Simulation summary

When La$_2$NiPdN in P4/mmm is calculated with r2SCAN meta-GGA (remark: metallic, and in good metals electrons carry most of the heat), the Pugh's ratio B/G is 3.01, the compressional wave velocity is 4.41 km s⁻¹, the shear-wave speed c$_s$ is 2.12 km s⁻¹, the v$_m$ is 2.38 km s⁻¹, the Debye characteristic temperature is 262 K and the glass limit of κ$_{lat}$ is 0.66 W m-1 K-1.

When Ni$_5$V(PO$_4$)$_6$ in R3 is calculated with r2SCAN+U, the Pugh's ratio B/G is 2.18, the compressional wave velocity is 7.03 km s⁻¹, the shear-wave speed c$_s$ is 3.75 km s⁻¹, the v$_m$ is 4.19 km s⁻¹, the Debye characteristic temperature is 549 K and the glass limit of κ$_{lat}$ is 1.6 W m-1 K-1.

When Ca5Al5Sn in P-6m2 is calculated with r2SCAN meta-GGA (remark: metallic, and in good metals electrons carry most of the heat), the Pugh's ratio B/G is 1.65, the compressional wave velocity is 5.51 km s⁻¹, the shear-wave speed c$_s$ is 3.19 km s⁻¹, the v$_m$ is 3.54 km s⁻¹, the Debye characteristic temperature is 359 K and the glass limit of κ$_{lat}$ is 0.77 W m-1 K-1.

When Sc$_5$Mg$_4$Al in P4/mmm is calculated with r2SCAN meta-GGA (remark: metallic, and in good metals electrons carry most of the heat), the Pugh's ratio B/G is 1.73, the compressional wave velocity is 6.20 km s⁻¹, the shear-wave speed c$_s$ is 3.54 km s⁻¹, the v$_m$ is 3.94 km s⁻¹, the Debye characteristic temperature is 416 K and the glass limit of κ$_{lat}$ is 0.93 W m-1 K-1.

We ran r2SCAN meta-GGA on TiRuRhZn in P4mm (remark: metallic, and in good metals electrons carry most of the heat) and found that its Pugh's ratio B/G is 2.35, its compressional wave velocity is 5.91 km s⁻¹, its shear-wave speed c$_s$ is 3.08 km s⁻¹, its v$_m$ is 3.44 km s⁻¹, its Debye characteristic temperature is 426 K and its glass limit of κ$_{lat}$ is 1.2 W m-1 K-1.

We ran r2SCAN meta-GGA on BaNiSi in Pnma (remark: metallic, and in good metals electrons carry most of the heat) and found that its Pugh's ratio B/G is 2.05, its compressional wave velocity is 3.99 km s⁻¹, its shear-wave speed c$_s$ is 2.17 km s⁻¹, its v$_m$ is 2.42 km s⁻¹, its Debye characteristic temperature is 247 K and its glass limit of κ$_{lat}$ is 0.55 W m-1 K-1.

When MoPd$_{12}$Sn$_3$ in P4/mmm is calculated with r2SCAN meta-GGA (remark: metallic, and in good metals electrons carry most of the heat), the Pugh's ratio B/G is 2.61, the compressional wave velocity is 4.83 km s⁻¹, the shear-wave speed c$_s$ is 2.43 km s⁻¹, the v$_m$ is 2.73 km s⁻¹, the Debye characteristic temperature is 324 K and the glass limit of κ$_{lat}$ is 0.86 W m-1 K-1.

We ran r2SCAN+U on CaLaCoFeO6 in Pc and found that its Pugh's ratio B/G is 2.07, its compressional wave velocity is 7.08 km s⁻¹, its shear-wave speed c$_s$ is 3.84 km s⁻¹, its v$_m$ is 4.28 km s⁻¹, its Debye characteristic temperature is 571 K and its glass limit of κ$_{lat}$ is 1.6 W m-1 K-1.

We ran r2SCAN meta-GGA on CaAl2O4 in P21 and found that its Pugh's ratio B/G is 1.72, its compressional wave velocity is 7.21 km s⁻¹, its shear-wave speed c$_s$ is 4.13 km s⁻¹, its v$_m$ is 4.59 km s⁻¹, its Debye characteristic temperature is 585 K and its glass limit of κ$_{lat}$ is 1.6 W m-1 K-1.

We ran r2SCAN meta-GGA on Ba$_4$InGe$_3$ in Pmm2 (remark: metallic, and in good metals electrons carry most of the heat) and found that its Pugh's ratio B/G is 1.60, its compressional wave velocity is 3.27 km s⁻¹, its shear-wave speed c$_s$ is 1.91 km s⁻¹, its v$_m$ is 2.12 km s⁻¹, its Debye characteristic temperature is 192 K and its glass limit of κ$_{lat}$ is 0.37 W m-1 K-1.

When ZrRu$_5$Al$_4$ in P4/mmm is calculated with r2SCAN meta-GGA (remark: metallic, and in good metals electrons carry most of the heat), the Pugh's ratio B/G is 2.15, the compressional wave velocity is 6.41 km s⁻¹, the shear-wave speed c$_s$ is 3.43 km s⁻¹, the v$_m$ is 3.84 km s⁻¹, the Debye characteristic temperature is 473 K and the glass limit of κ$_{lat}$ is 1.3 W m-1 K-1.

When ZnCoCr4O8 in F-43m is calculated with r2SCAN+U, the Pugh's ratio B/G is 2.56, the compressional wave velocity is 7.56 km s⁻¹, the shear-wave speed c$_s$ is 3.83 km s⁻¹, the v$_m$ is 4.30 km s⁻¹, the Debye characteristic temperature is 587 K and the glass limit of κ$_{lat}$ is 1.8 W m-1 K-1.